Relaxed structures from a DFT study of the Ti adatom on Si/Ti-terminated C54 TiSi2(100)

They can include metastable forms and reference structures, such as a clean host or a free molecule. Learned potentials proposed many of the starting structures, and made any amorphous part.

A slab (Si96Ti49), relaxed in r2SCAN with the first 54 atoms held:
145
Lattice="11.4295 -11.8382 0 6.3389 11.8382 0 0 0 23" pbc="T T F"
Ti 11.534 -8.879 6.5
Si 9.605 -6.881 6.5
Si 7.747 -4.957 6.5
Si 13.67 -4.957 6.5
Ti 5.819 -2.96 6.5
Ti 11.742 -2.96 6.5
Si 3.89 -0.962 6.5
Si 9.813 -0.962 6.5
Si 15.735 -0.962 6.5
Si 2.033 0.962 6.5
Si 7.956 0.962 6.5
Si 13.878 0.962 6.5
Ti 6.027 2.96 6.5
Ti 11.95 2.96 6.5
Si 4.098 4.957 6.5
Si 10.021 4.957 6.5
Si 8.164 6.881 6.5
Ti 6.235 8.879 6.5
Si 9.501 -9.84 7.695
Si 7.643 -7.917 7.695
Ti 5.715 -5.919 7.695
Ti 11.637 -5.919 7.695
Si 3.786 -3.921 7.695
Si 9.709 -3.921 7.695
Si 15.631 -3.921 7.695
Si 1.929 -1.998 7.695
Si 7.851 -1.998 7.695
Si 13.774 -1.998 7.695
Ti 0 0 7.695
Ti 5.923 0 7.695
Ti 11.845 0 7.695
Si 3.994 1.998 7.695
Si 9.917 1.998 7.695
Si 2.137 3.921 7.695
Si 8.06 3.921 7.695
Ti 6.131 5.919 7.695
Si 12.462 -9.84 8.889
Si 10.605 -7.917 8.889
Ti 8.676 -5.919 8.889
Si 6.747 -3.921 8.889
Si 12.67 -3.921 8.889
Si 4.89 -1.998 8.889
Si 10.813 -1.998 8.889
Ti 2.961 0 8.889
Ti 8.884 0 8.889
Ti 14.807 0 8.889
Si 6.955 1.998 8.889
Si 12.878 1.998 8.889
Si 5.098 3.921 8.889
Si 11.021 3.921 8.889
Ti 3.169 5.919 8.889
Ti 9.092 5.919 8.889
Si 7.163 7.917 8.889
Si 5.306 9.84 8.889
Si 4.798 -4.946 10.045
Si 12.754 -0.966 10.046
Si 10.516 -10.87 10.078
Ti 8.573 -8.859 10.07
Si 12.542 -6.909 10.08
Si 10.718 -4.948 10.091
Ti 8.782 -2.953 10.068
Ti 14.698 -2.956 10.076
Si 6.843 -0.964 10.059
Si 5.008 0.983 10.051
Si 10.926 0.976 10.059
Ti 3.062 2.958 10.092
Ti 8.989 2.958 10.061
Si 7.046 4.951 10.075
Si 12.972 4.964 10.058
Si 5.217 6.897 10.07
Ti 9.198 8.868 10.068
Si 7.254 10.856 10.074
Ti 11.542 -8.906 11.341
Si 9.631 -6.878 11.35
Si 7.764 -4.954 11.294
Si 13.61 -4.985 11.289
Ti 5.824 -2.966 11.287
Ti 11.712 -2.931 11.312
Si 3.91 -0.947 11.271
Si 9.796 -0.947 11.287
Si 15.734 -0.941 11.283
Si 2.04 0.932 11.291
Si 13.882 0.947 11.275
Si 7.98 0.955 11.282
Ti 6.032 2.957 11.325
Ti 11.958 2.966 11.298
Si 4.106 4.987 11.298
Si 10.028 4.975 11.268
Si 8.177 6.859 11.28
Ti 6.229 8.872 11.357
Ti 5.709 -5.907 12.424
Si 15.509 -3.886 12.414
Si 2.042 -2.052 12.412
Ti 5.93 0.03 12.44
Ti 11.851 0.027 12.438
Si 15.649 2.105 12.4
Si 8.182 3.875 12.402
Si 7.632 -7.833 12.464
Si 9.675 -3.858 12.525
Si 7.827 -1.948 12.464
Si 13.755 -1.937 12.466
Si 4.027 1.951 12.493
Si 9.934 1.987 12.467
Si 2.163 3.895 12.472
Ti 6.139 5.948 12.548
Si 10.151 7.88 12.478
Ti 6.352 11.792 12.543
Ti 11.627 -5.962 12.645
Si 12.641 -3.849 13.561
Ti 14.574 -5.897 13.691
Ti 8.64 -5.85 13.682
Si 6.732 -3.952 13.698
Si 4.886 -1.916 13.661
Si 10.729 -1.846 13.747
Ti 2.964 -0.041 13.661
Ti 8.87 0.031 13.651
Ti 14.817 0.019 13.683
Si 1.238 1.912 13.705
Si 12.967 1.952 13.725
Si 4.969 3.987 13.654
Si 10.965 4.017 13.683
Ti 9.069 5.906 13.662
Si 16.568 -1.944 13.756
Si 7.317 7.853 13.762
Si 6.974 1.874 13.859
Si 10.436 -10.211 14.396
Si 7.158 4.376 14.541
Si 5.052 7.424 14.592
Si 7.401 10.311 14.583
Si 12.772 -7.445 14.735
Ti 8.563 -8.617 14.754
Ti 3.043 -3.085 14.813
Ti 14.508 -2.87 14.848
Ti 8.663 -2.808 14.782
Si 11.038 0.956 14.84
Ti 3.243 2.76 14.848
Ti 9.117 2.819 14.799
Si 12.865 4.981 14.82
Si 4.884 -5.046 14.864
Si 6.745 -0.902 14.856
Si 12.654 -0.885 14.895
Si 5.075 0.829 14.945
Si 10.496 -4.552 14.99
Si 10.546 -6.928 15.067
Ti 12.792 -5.132 15.642

A slab (Si96Ti49), relaxed in r2SCAN with the first 54 atoms held:
145
Lattice="11.4295 -11.8382 0 6.3389 11.8382 0 0 0 23" pbc="T T F"
Ti 11.534 -8.879 6.5
Si 9.605 -6.881 6.5
Si 7.747 -4.957 6.5
Si 13.67 -4.957 6.5
Ti 5.819 -2.96 6.5
Ti 11.742 -2.96 6.5
Si 3.89 -0.962 6.5
Si 9.813 -0.962 6.5
Si 15.735 -0.962 6.5
Si 2.033 0.962 6.5
Si 7.956 0.962 6.5
Si 13.878 0.962 6.5
Ti 6.027 2.96 6.5
Ti 11.95 2.96 6.5
Si 4.098 4.957 6.5
Si 10.021 4.957 6.5
Si 8.164 6.881 6.5
Ti 6.235 8.879 6.5
Si 9.501 -9.84 7.695
Si 7.643 -7.917 7.695
Ti 5.715 -5.919 7.695
Ti 11.637 -5.919 7.695
Si 3.786 -3.921 7.695
Si 9.709 -3.921 7.695
Si 15.631 -3.921 7.695
Si 1.929 -1.998 7.695
Si 7.851 -1.998 7.695
Si 13.774 -1.998 7.695
Ti 0 0 7.695
Ti 5.923 0 7.695
Ti 11.845 0 7.695
Si 3.994 1.998 7.695
Si 9.917 1.998 7.695
Si 2.137 3.921 7.695
Si 8.06 3.921 7.695
Ti 6.131 5.919 7.695
Si 12.462 -9.84 8.889
Si 10.605 -7.917 8.889
Ti 8.676 -5.919 8.889
Si 6.747 -3.921 8.889
Si 12.67 -3.921 8.889
Si 4.89 -1.998 8.889
Si 10.813 -1.998 8.889
Ti 2.961 0 8.889
Ti 8.884 0 8.889
Ti 14.807 0 8.889
Si 6.955 1.998 8.889
Si 12.878 1.998 8.889
Si 5.098 3.921 8.889
Si 11.021 3.921 8.889
Ti 3.169 5.919 8.889
Ti 9.092 5.919 8.889
Si 7.163 7.917 8.889
Si 5.306 9.84 8.889
Si 10.517 -10.892 10.038
Ti 14.903 2.948 10.048
Si 12.565 -6.901 10.052
Si 4.798 -4.928 10.061
Si 10.729 -4.932 10.056
Ti 8.781 -2.982 10.094
Ti 14.693 -2.952 10.065
Ti 2.849 -2.936 10.088
Si 6.846 -0.991 10.092
Si 12.76 -0.986 10.054
Si 5.011 0.973 10.094
Si 10.929 0.964 10.057
Ti 8.993 2.948 10.081
Ti 3.08 2.961 10.079
Si 7.044 4.936 10.056
Si 12.964 4.957 10.072
Si 5.213 6.901 10.07
Si 7.255 10.875 10.055
Ti 11.555 -8.912 11.246
Si 9.62 -6.841 11.213
Si 7.775 -4.983 11.326
Si 13.653 -4.987 11.287
Ti 5.847 -2.995 11.349
Ti 11.737 -2.976 11.325
Si 9.795 -0.976 11.305
Si 15.72 -0.95 11.286
Si 2.042 0.95 11.289
Si 13.856 0.944 11.251
Si 7.923 0.956 11.334
Ti 6.024 2.984 11.324
Ti 11.95 2.955 11.321
Si 4.104 4.978 11.264
Si 10.039 4.993 11.27
Si 8.145 6.855 11.264
Ti 6.234 8.898 11.324
Si 3.943 -0.954 11.361
Si 7.774 -7.949 12.352
Si 15.482 -3.82 12.389
Ti 11.835 0.004 12.421
Si 15.816 1.875 12.35
Si 8.234 3.865 12.394
Si 9.954 7.985 12.383
Ti 11.42 -11.804 12.467
Ti 11.646 -5.973 12.528
Ti 5.712 -5.9 12.528
Si 13.762 -1.956 12.481
Si 1.919 -1.909 12.479
Si 9.924 1.941 12.475
Si 3.995 2.017 12.501
Si 2.158 3.944 12.468
Ti 6.133 5.917 12.521
Si 9.754 -3.978 12.552
Si 7.867 -2.045 12.556
Ti 5.94 0.002 12.609
Si 10.388 -8.014 13.288
Si 10.838 3.983 13.637
Ti 3.287 5.967 13.618
Si 7.341 7.872 13.615
Ti 8.712 -6.018 13.72
Si 10.824 -1.886 13.736
Ti 8.902 -0.021 13.676
Ti 14.875 -0.007 13.704
Ti 2.88 0.072 13.709
Si 4.936 3.966 13.707
Ti 9.101 5.933 13.701
Si 12.407 -9.773 13.766
Si 12.673 -4.075 13.816
Si 6.975 -4.04 13.78
Si 16.738 -1.912 13.78
Si 12.928 1.781 13.811
Si 4.701 -4.191 14.436
Si 7.154 4.276 14.444
Si 13.032 4.349 14.466
Si 5.159 7.498 14.484
Si 4.777 -1.281 14.649
Ti 14.592 -2.823 14.78
Ti 2.733 -2.697 14.813
Si 7.051 1.236 14.806
Si 4.765 1.321 14.838
Ti 9.055 2.74 14.801
Ti 14.978 2.797 14.773
Ti 2.91 3.128 14.813
Ti 8.948 -3.042 14.853
Si 7.059 -1.271 14.912
Si 12.719 -0.853 14.864
Si 0.699 -0.667 14.949
Si 10.995 0.851 14.891
Si 10.767 -5.166 14.998
Si 10.577 -10.642 15.148
Si 12.852 -6.462 15.056
Ti 10.969 -7.893 15.572

A slab (Si96Ti49), relaxed in r2SCAN with the first 54 atoms held:
145
Lattice="11.4295 -11.8382 0 6.3389 11.8382 0 0 0 23" pbc="T T F"
Ti 11.534 -8.879 6.5
Si 9.605 -6.881 6.5
Si 7.747 -4.957 6.5
Si 13.67 -4.957 6.5
Ti 5.819 -2.96 6.5
Ti 11.742 -2.96 6.5
Si 3.89 -0.962 6.5
Si 9.813 -0.962 6.5
Si 15.735 -0.962 6.5
Si 2.033 0.962 6.5
Si 7.956 0.962 6.5
Si 13.878 0.962 6.5
Ti 6.027 2.96 6.5
Ti 11.95 2.96 6.5
Si 4.098 4.957 6.5
Si 10.021 4.957 6.5
Si 8.164 6.881 6.5
Ti 6.235 8.879 6.5
Si 9.501 -9.84 7.695
Si 7.643 -7.917 7.695
Ti 5.715 -5.919 7.695
Ti 11.637 -5.919 7.695
Si 3.786 -3.921 7.695
Si 9.709 -3.921 7.695
Si 15.631 -3.921 7.695
Si 1.929 -1.998 7.695
Si 7.851 -1.998 7.695
Si 13.774 -1.998 7.695
Ti 0 0 7.695
Ti 5.923 0 7.695
Ti 11.845 0 7.695
Si 3.994 1.998 7.695
Si 9.917 1.998 7.695
Si 2.137 3.921 7.695
Si 8.06 3.921 7.695
Ti 6.131 5.919 7.695
Si 12.462 -9.84 8.889
Si 10.605 -7.917 8.889
Ti 8.676 -5.919 8.889
Si 6.747 -3.921 8.889
Si 12.67 -3.921 8.889
Si 4.89 -1.998 8.889
Si 10.813 -1.998 8.889
Ti 2.961 0 8.889
Ti 8.884 0 8.889
Ti 14.807 0 8.889
Si 6.955 1.998 8.889
Si 12.878 1.998 8.889
Si 5.098 3.921 8.889
Si 11.021 3.921 8.889
Ti 3.169 5.919 8.889
Ti 9.092 5.919 8.889
Si 7.163 7.917 8.889
Si 5.306 9.84 8.889
Si 10.518 -10.859 10.045
Si 7.048 4.951 10.029
Si 5.213 6.868 10.048
Ti 8.577 -8.88 10.079
Si 12.556 -6.891 10.088
Si 4.801 -4.928 10.069
Si 10.715 -4.92 10.073
Ti 2.859 -2.956 10.07
Ti 14.71 -2.99 10.075
Ti 8.774 -2.942 10.107
Si 6.827 -0.989 10.065
Si 12.766 -0.977 10.079
Si 4.999 0.965 10.068
Si 10.939 0.967 10.072
Ti 3.063 2.948 10.061
Ti 8.999 2.973 10.057
Si 12.97 4.945 10.07
Si 7.253 10.863 10.054
Si 7.942 0.923 11.227
Ti 11.53 -8.889 11.318
Si 9.644 -6.853 11.288
Si 7.745 -4.969 11.292
Si 13.646 -4.97 11.348
Ti 11.719 -2.935 11.343
Si 3.873 -0.938 11.308
Si 9.798 -0.93 11.328
Si 15.736 -0.947 11.266
Si 13.896 0.93 11.283
Si 2.024 0.952 11.264
Ti 6.009 2.992 11.26
Ti 11.964 2.957 11.335
Si 4.083 4.959 11.281
Si 10.053 4.989 11.251
Si 8.138 6.855 11.271
Ti 6.216 8.857 11.286
Ti 5.813 -2.945 11.36
Si 7.761 -7.957 12.418
Si 13.964 -2.106 12.386
Ti 17.753 -0.01 12.434
Si 9.832 2.011 12.387
Si 8.093 4.036 12.38
Si 9.954 7.964 12.388
Si 8.235 9.842 12.437
Ti 5.73 -5.932 12.538
Si 9.672 -3.883 12.501
Ti 5.913 0.023 12.539
Ti 11.855 -0.005 12.542
Si 3.967 1.975 12.467
Si 15.857 1.953 12.493
Si 2.174 3.869 12.474
Ti 6.139 5.847 12.455
Si 4.228 7.809 12.47
Ti 11.624 -5.875 12.592
Si 7.813 -1.943 12.556
Si 7.154 2.087 13.307
Si 16.664 -1.953 13.643
Ti 2.837 -0.026 13.632
Si 12.464 -9.902 13.706
Si 10.557 -7.834 13.725
Ti 8.671 -5.938 13.68
Si 6.903 -4.005 13.69
Ti 14.784 -0.03 13.672
Ti 8.85 0.076 13.728
Si 13.039 1.928 13.711
Si 10.894 4.001 13.701
Ti 3.246 5.829 13.679
Ti 9.068 5.948 13.71
Si 7.128 7.855 13.663
Si 10.615 -1.907 13.789
Si 5.146 3.844 13.816
Si 4.824 -1.737 13.994
Si 12.886 -1.729 14.427
Si 4.686 -4.311 14.482
Si 10.834 1.475 14.573
Si 13.125 4.414 14.589
Si 12.7 -7.237 14.733
Ti 8.726 -9.036 14.832
Si 12.806 -4.722 14.787
Si 10.524 -4.52 14.756
Ti 14.85 -3.236 14.792
Ti 3.124 2.803 14.787
Ti 8.909 3.087 14.804
Ti 9.015 9.027 14.779
Si 10.602 -10.949 14.892
Ti 8.635 -2.828 14.901
Si 5.433 6.594 14.89
Si 7.058 10.863 14.86
Si 4.708 0.636 15.027
Si 6.792 -0.727 15.069
Si 7.014 4.758 15.145
Ti 6.596 2.011 15.601

A slab (Si96Ti49), relaxed in r2SCAN with the first 54 atoms held:
145
Lattice="11.4295 -11.8382 0 6.3389 11.8382 0 0 0 23" pbc="T T F"
Ti 11.534 -8.879 6.5
Si 9.605 -6.881 6.5
Si 7.747 -4.957 6.5
Si 13.67 -4.957 6.5
Ti 5.819 -2.96 6.5
Ti 11.742 -2.96 6.5
Si 3.89 -0.962 6.5
Si 9.813 -0.962 6.5
Si 15.735 -0.962 6.5
Si 2.033 0.962 6.5
Si 7.956 0.962 6.5
Si 13.878 0.962 6.5
Ti 6.027 2.96 6.5
Ti 11.95 2.96 6.5
Si 4.098 4.957 6.5
Si 10.021 4.957 6.5
Si 8.164 6.881 6.5
Ti 6.235 8.879 6.5
Si 9.501 -9.84 7.695
Si 7.643 -7.917 7.695
Ti 5.715 -5.919 7.695
Ti 11.637 -5.919 7.695
Si 3.786 -3.921 7.695
Si 9.709 -3.921 7.695
Si 15.631 -3.921 7.695
Si 1.929 -1.998 7.695
Si 7.851 -1.998 7.695
Si 13.774 -1.998 7.695
Ti 0 0 7.695
Ti 5.923 0 7.695
Ti 11.845 0 7.695
Si 3.994 1.998 7.695
Si 9.917 1.998 7.695
Si 2.137 3.921 7.695
Si 8.06 3.921 7.695
Ti 6.131 5.919 7.695
Si 12.462 -9.84 8.889
Si 10.605 -7.917 8.889
Ti 8.676 -5.919 8.889
Si 6.747 -3.921 8.889
Si 12.67 -3.921 8.889
Si 4.89 -1.998 8.889
Si 10.813 -1.998 8.889
Ti 2.961 0 8.889
Ti 8.884 0 8.889
Ti 14.807 0 8.889
Si 6.955 1.998 8.889
Si 12.878 1.998 8.889
Si 5.098 3.921 8.889
Si 11.021 3.921 8.889
Ti 3.169 5.919 8.889
Ti 9.092 5.919 8.889
Si 7.163 7.917 8.889
Si 5.306 9.84 8.889
Si 10.518 -10.893 10.04
Si 12.559 -6.901 10.043
Si 10.734 -4.932 10.05
Ti 14.904 2.944 10.05
Si 4.801 -4.925 10.072
Ti 8.789 -2.989 10.09
Ti 2.852 -2.943 10.091
Ti 14.692 -2.949 10.069
Si 6.841 -0.989 10.078
Si 12.758 -0.985 10.056
Si 5.013 0.974 10.075
Si 10.929 0.984 10.055
Ti 3.07 2.971 10.064
Ti 8.992 2.954 10.085
Si 7.043 4.934 10.061
Si 12.961 4.952 10.074
Si 5.215 6.91 10.068
Si 7.255 10.857 10.055
Ti 11.552 -8.911 11.246
Si 9.631 -6.84 11.207
Si 4.122 4.993 11.246
Si 7.769 -4.999 11.321
Si 13.654 -5 11.282
Ti 11.737 -2.977 11.327
Si 3.895 -0.925 11.302
Si 9.811 -0.949 11.279
Si 15.723 -0.947 11.296
Si 2.024 0.94 11.272
Si 7.955 0.929 11.282
Si 13.849 0.943 11.259
Ti 6.04 2.959 11.339
Ti 11.946 2.956 11.336
Si 10.035 4.986 11.276
Si 8.149 6.859 11.269
Ti 6.235 8.894 11.342
Ti 5.826 -2.965 11.376
Si 7.794 -7.945 12.344
Si 15.45 -3.815 12.386
Si 7.999 -2.086 12.438
Ti 11.826 0.013 12.434
Si 15.817 1.865 12.352
Si 3.896 2.043 12.395
Si 8.149 3.884 12.438
Si 2.185 3.958 12.424
Si 10.021 7.979 12.432
Ti 11.43 -11.809 12.477
Ti 5.694 -5.883 12.543
Si 9.749 -4.003 12.535
Si 1.909 -1.92 12.501
Si 13.759 -1.945 12.48
Si 9.925 1.956 12.502
Ti 6.157 5.904 12.54
Ti 11.663 -5.995 12.551
Ti 5.929 -0.003 12.562
Si 10.368 -8.016 13.285
Si 10.834 3.998 13.648
Ti 3.307 5.958 13.628
Si 7.358 7.869 13.623
Ti 8.709 -6.022 13.728
Si 10.793 -1.842 13.746
Ti 8.835 -0.018 13.661
Ti 14.844 0 13.702
Ti 2.937 0.07 13.679
Si 7.069 1.957 13.742
Si 4.999 3.962 13.721
Ti 9.099 5.934 13.672
Si 12.415 -9.814 13.78
Si 6.935 -4.081 13.847
Si 12.678 -4.08 13.824
Si 4.717 -1.868 13.795
Si 16.745 -1.836 13.87
Si 12.88 1.731 13.927
Si 13.026 4.302 14.448
Si 5.172 7.556 14.451
Si 4.646 -4.372 14.603
Si 6.974 -1.56 14.568
Si 4.824 1.56 14.595
Si 7.216 4.466 14.632
Ti 8.988 -3.093 14.842
Ti 14.583 -2.813 14.784
Ti 14.988 2.778 14.769
Ti 2.862 3.215 14.779
Ti 2.695 -2.747 14.87
Si 12.7 -0.854 14.881
Si 10.918 0.801 14.944
Ti 9.102 2.808 14.852
Si 10.77 -5.185 15.02
Si 0.782 -0.664 14.983
Si 10.575 -10.7 15.116
Si 12.881 -6.377 15.144
Ti 11.03 -7.928 15.547

A slab (Si96Ti49), relaxed in r2SCAN with the first 54 atoms held:
145
Lattice="11.4295 -11.8382 0 6.3389 11.8382 0 0 0 23" pbc="T T F"
Ti 11.534 -8.879 6.5
Si 9.605 -6.881 6.5
Si 7.747 -4.957 6.5
Si 13.67 -4.957 6.5
Ti 5.819 -2.96 6.5
Ti 11.742 -2.96 6.5
Si 3.89 -0.962 6.5
Si 9.813 -0.962 6.5
Si 15.735 -0.962 6.5
Si 2.033 0.962 6.5
Si 7.956 0.962 6.5
Si 13.878 0.962 6.5
Ti 6.027 2.96 6.5
Ti 11.95 2.96 6.5
Si 4.098 4.957 6.5
Si 10.021 4.957 6.5
Si 8.164 6.881 6.5
Ti 6.235 8.879 6.5
Si 9.501 -9.84 7.695
Si 7.643 -7.917 7.695
Ti 5.715 -5.919 7.695
Ti 11.637 -5.919 7.695
Si 3.786 -3.921 7.695
Si 9.709 -3.921 7.695
Si 15.631 -3.921 7.695
Si 1.929 -1.998 7.695
Si 7.851 -1.998 7.695
Si 13.774 -1.998 7.695
Ti 0 0 7.695
Ti 5.923 0 7.695
Ti 11.845 0 7.695
Si 3.994 1.998 7.695
Si 9.917 1.998 7.695
Si 2.137 3.921 7.695
Si 8.06 3.921 7.695
Ti 6.131 5.919 7.695
Si 12.462 -9.84 8.889
Si 10.605 -7.917 8.889
Ti 8.676 -5.919 8.889
Si 6.747 -3.921 8.889
Si 12.67 -3.921 8.889
Si 4.89 -1.998 8.889
Si 10.813 -1.998 8.889
Ti 2.961 0 8.889
Ti 8.884 0 8.889
Ti 14.807 0 8.889
Si 6.955 1.998 8.889
Si 12.878 1.998 8.889
Si 5.098 3.921 8.889
Si 11.021 3.921 8.889
Ti 3.169 5.919 8.889
Ti 9.092 5.919 8.889
Si 7.163 7.917 8.889
Si 5.306 9.84 8.889
Si 10.721 -4.931 10.04
Si 7.255 10.85 10.04
Si 10.512 -10.87 10.053
Ti 8.579 -8.888 10.072
Si 12.555 -6.887 10.053
Si 4.803 -4.935 10.07
Ti 2.856 -2.955 10.081
Ti 8.782 -2.965 10.081
Ti 14.703 -2.96 10.054
Si 6.834 -0.984 10.07
Si 12.76 -0.968 10.069
Si 5.008 0.978 10.074
Si 10.934 0.988 10.061
Ti 3.058 2.969 10.072
Ti 8.988 2.96 10.081
Si 7.042 4.931 10.061
Si 12.968 4.941 10.074
Si 5.216 6.888 10.069
Ti 11.533 -8.879 11.285
Si 9.625 -6.851 11.265
Si 7.753 -4.987 11.291
Si 13.677 -4.974 11.267
Ti 11.738 -2.965 11.304
Si 3.884 -0.932 11.291
Si 9.826 -0.928 11.275
Si 15.728 -0.945 11.268
Si 2.012 0.932 11.265
Si 7.944 0.93 11.283
Si 13.909 0.942 11.286
Ti 6.021 2.965 11.343
Ti 11.955 2.954 11.343
Si 4.068 4.977 11.286
Si 10.032 4.989 11.283
Si 8.151 6.847 11.275
Ti 6.238 8.884 11.304
Ti 5.819 -2.96 11.358
Si 7.761 -7.95 12.398
Si 15.564 -3.9 12.423
Si 7.953 -2.039 12.428
Si 13.841 -2.02 12.424
Si 3.877 2.03 12.398
Si 10.024 7.958 12.429
Si 9.533 -9.86 12.475
Si 13.534 -7.898 12.474
Ti 11.647 -5.888 12.458
Si 9.72 -3.954 12.489
Si 1.917 -1.966 12.489
Ti 11.848 0.036 12.513
Si 9.862 2.013 12.46
Si 8.115 3.906 12.459
Ti 6.128 5.883 12.513
Ti 6.329 11.807 12.458
Ti 5.716 -5.913 12.553
Ti 5.922 -0.006 12.553
Si 10.689 -1.919 13.644
Si 7.287 7.838 13.643
Si 12.415 -9.93 13.723
Si 10.651 -7.826 13.725
Ti 8.69 -5.955 13.663
Ti 14.578 -5.903 13.662
Si 12.695 -3.959 13.748
Si 16.71 -1.961 13.748
Ti 2.946 0.036 13.663
Ti 8.871 -0.005 13.678
Ti 14.828 -0.017 13.662
Si 7.071 1.946 13.728
Si 10.904 3.974 13.728
Ti 9.105 5.924 13.678
Si 6.908 -4.018 13.772
Si 4.729 -1.901 13.772
Si 13.049 1.911 13.783
Si 4.926 4.007 13.782
Si 4.668 -4.418 14.596
Si 6.969 -1.502 14.596
Si 12.817 -1.353 14.582
Si 10.856 1.329 14.643
Si 4.849 1.53 14.575
Si 13.126 4.388 14.574
Si 7.12 4.588 14.642
Si 5.158 7.273 14.58
Ti 8.789 -8.997 14.832
Ti 8.919 -3.084 14.848
Ti 14.702 -2.96 14.805
Ti 2.848 3.077 14.832
Ti 9.057 9.002 14.848
Si 10.8 -4.99 14.873
Ti 8.988 2.959 14.85
Si 7.176 10.907 14.873
Si 12.512 -6.747 14.974
Si 16.894 0.828 14.972
Ti 11.535 -8.88 15.899

A slab (Si96Ti49), relaxed in r2SCAN with the first 54 atoms held:
145
Lattice="11.4295 -11.8382 0 6.3389 11.8382 0 0 0 23" pbc="T T F"
Ti 11.534 -8.879 6.5
Si 9.605 -6.881 6.5
Si 7.747 -4.957 6.5
Si 13.67 -4.957 6.5
Ti 5.819 -2.96 6.5
Ti 11.742 -2.96 6.5
Si 3.89 -0.962 6.5
Si 9.813 -0.962 6.5
Si 15.735 -0.962 6.5
Si 2.033 0.962 6.5
Si 7.956 0.962 6.5
Si 13.878 0.962 6.5
Ti 6.027 2.96 6.5
Ti 11.95 2.96 6.5
Si 4.098 4.957 6.5
Si 10.021 4.957 6.5
Si 8.164 6.881 6.5
Ti 6.235 8.879 6.5
Si 9.501 -9.84 7.695
Si 7.643 -7.917 7.695
Ti 5.715 -5.919 7.695
Ti 11.637 -5.919 7.695
Si 3.786 -3.921 7.695
Si 9.709 -3.921 7.695
Si 15.631 -3.921 7.695
Si 1.929 -1.998 7.695
Si 7.851 -1.998 7.695
Si 13.774 -1.998 7.695
Ti 0 0 7.695
Ti 5.923 0 7.695
Ti 11.845 0 7.695
Si 3.994 1.998 7.695
Si 9.917 1.998 7.695
Si 2.137 3.921 7.695
Si 8.06 3.921 7.695
Ti 6.131 5.919 7.695
Si 12.462 -9.84 8.889
Si 10.605 -7.917 8.889
Ti 8.676 -5.919 8.889
Si 6.747 -3.921 8.889
Si 12.67 -3.921 8.889
Si 4.89 -1.998 8.889
Si 10.813 -1.998 8.889
Ti 2.961 0 8.889
Ti 8.884 0 8.889
Ti 14.807 0 8.889
Si 6.955 1.998 8.889
Si 12.878 1.998 8.889
Si 5.098 3.921 8.889
Si 11.021 3.921 8.889
Ti 3.169 5.919 8.889
Ti 9.092 5.919 8.889
Si 7.163 7.917 8.889
Si 5.306 9.84 8.889
Si 7.044 4.953 10.037
Si 5.212 6.893 10.044
Si 10.515 -10.857 10.053
Ti 8.577 -8.884 10.08
Si 12.551 -6.894 10.073
Si 4.802 -4.938 10.071
Si 10.724 -4.931 10.066
Ti 2.855 -2.954 10.068
Ti 8.776 -2.956 10.091
Ti 14.707 -2.971 10.07
Si 6.832 -0.99 10.066
Si 12.76 -0.976 10.078
Si 5.01 0.959 10.068
Si 10.935 0.97 10.076
Ti 3.072 2.951 10.07
Ti 8.991 2.969 10.06
Si 12.967 4.939 10.07
Si 7.255 10.872 10.059
Ti 11.539 -8.892 11.327
Si 9.629 -6.859 11.278
Si 7.734 -4.982 11.292
Si 13.681 -4.98 11.278
Ti 11.734 -2.956 11.35
Si 3.879 -0.951 11.302
Si 9.795 -0.926 11.32
Si 15.744 -0.944 11.275
Si 2.05 0.944 11.282
Si 7.938 0.94 11.26
Si 13.884 0.934 11.283
Ti 6.003 2.986 11.277
Ti 11.951 2.956 11.345
Si 4.093 4.985 11.273
Si 10.031 4.985 11.262
Si 8.149 6.862 11.271
Ti 6.224 8.87 11.289
Ti 5.816 -2.959 11.351
Ti 11.418 -11.808 12.441
Si 7.736 -7.956 12.423
Si 13.885 -2.048 12.413
Si 9.813 2.037 12.4
Si 2.26 3.868 12.413
Si 8.063 3.981 12.408
Ti 6.139 5.895 12.446
Si 9.978 7.971 12.404
Ti 11.645 -5.905 12.535
Si 9.645 -3.896 12.465
Si 7.847 -2.01 12.546
Ti 5.944 -0.05 12.511
Si 4.008 1.973 12.501
Si 15.85 1.964 12.497
Ti 12.049 5.907 12.545
Si 4.225 7.871 12.479
Si 8.234 9.861 12.461
Ti 11.859 -0.002 12.556
Si 6.958 2.075 13.451
Ti 2.906 -0.001 13.644
Si 10.459 -7.852 13.661
Ti 8.677 -5.937 13.675
Ti 14.563 -5.927 13.66
Si 6.891 -4.024 13.74
Si 16.709 -1.908 13.666
Ti 8.839 0.047 13.681
Ti 14.782 -0.018 13.667
Si 13.005 1.938 13.741
Si 5.026 4.039 13.737
Si 10.878 3.98 13.712
Ti 9.076 5.939 13.674
Si 7.138 7.844 13.702
Si 12.803 -3.994 13.763
Si 10.665 -1.92 13.752
Si 4.759 -1.816 13.887
Si 1.045 1.86 13.868
Si 12.64 -7.445 14.535
Si 4.66 -4.355 14.527
Si 10.613 -4.558 14.646
Si 12.904 -1.541 14.587
Si 10.763 1.492 14.594
Si 13.104 4.438 14.601
Ti 14.885 -3.111 14.811
Si 4.902 0.853 14.85
Ti 3.149 2.842 14.816
Ti 15.025 2.819 14.847
Ti 8.829 3.083 14.79
Ti 9.011 9.016 14.804
Ti 8.738 -2.927 14.876
Si 6.851 -1.15 14.887
Si 16.89 0.882 14.934
Si 5.301 6.736 14.877
Si 7.12 10.947 14.868
Si 6.934 4.947 14.969
Ti 7.148 1.201 15.694
